Computed values

Al₇P₆As (R3m) was studied in PBEsol, where its CBM effective mass equals 0.32 m₀.

Within PBE, SnGeHfZrO₆ (R3m) is found to have a CBM effective mass of 0.52 m₀.